Simulation summary

SnGe₂O₆ (P4₂/mnm, No. 136) was studied in TASK, where its calculated band gap equals 2.92 eV.
Within r²SCAN, TaVW5Re (R3m) is found to have a calculated band gap of 0.00 eV.
Within HSE06 with spin-orbit coupling, Ag₃CuZnBeSi₂Se₇S (P1, No. 1) is found to have an electron density-of-states effective mass on the n side of 0.21 m_e and a calculated excess of the smallest direct bandgap over the fundamental bandgap of 0.00 eV.
Within r²SCAN, TbScSe₂ (R3̄m, No. 166) is found to have a modulus of rigidity of 39 GPa and a Young's modulus E of 101 GPa.
Within r2SCAN+D4, the (01-12) surface of Li4Ag2Te3 (P-3m1) is found to have an E_surf of 0.36 J m-2.
Fe₃Cu₂Au₃(103) (P4/mmm, No. 123) was studied in r²SCAN, where its E_surf equals 1.44 J m-2.
SrCaGa₄ (P6/mmm, No. 191) was studied in r²SCAN, where its net magnetic moment μ equals 0.00 μB per atom.
Within r2SCAN+U, α-SnO (P4/nmm) is found to have a crystallographic density D_x of 6.25 g/cm^3. When it is measured, the density is 6.45 g/cm³ (given as specific gravity).
Within vdW-DF3-opt2, GeAs₄ (R3̄m, No. 166) is found to have an atomic volume of 20.0 Å³ per atom.
Ir₄B₃ (Fmm2, No. 42) was studied in r²SCAN, where its atomic volume equals 11.4 Å³ per atom.
The (110) surface of Pt3Cu2In3 (Cmcm) was studied in r²SCAN, where its work function Φ equals 4.59 eV.
Rb₂ZnAlAs₂Br (P3m1, No. 156) was studied in r²SCAN, where its calculated band gap equals 0.66 eV.
GaAlSb₂ (P4̄m2, No. 115) was studied in a fit to the RPA's screening (on r2SCAN's bands), where its screening parameter equals 1.14 Å⁻¹.
ReRuOsB₆ (Amm2, No. 38) was studied in r2SCAN, with independent particles, where its film extinction coefficient at 248 nm equals 2.27 and its n (film, λ = 248 nm) equals 2.93.
rock-salt DyAs was studied in r2SCAN+rVV10 (remark: 4f moments left out), where its net magnetic moment μ equals 0.00 μB per atom.
Within HSE06, Cs₃TaTe₂S₂ (Pnma, No. 62) is found to have a calculated band gap of 2.81 eV.